compound & space group & functional & G_Hill [GPa] & E_VRH [GPa] & highest Gamma-point phonon wavenumber of the calculated cell [cm⁻¹] & Ti₂Si–Mo₂Si mixing energy (I4/mcm endmembers as reference) [meV/atom] & Poisson's ratio from the Hill-averaged bulk and shear moduli & polycrystalline longitudinal sound velocity [km/s] \\
\hline
Ti₃MoSi₂ & Fmm2 & PET-MAD-S 1.6 (machine-learned potential) & 95.26 & 234.4 & 422.1 & -69.93 & 0.230 & 7.075 \\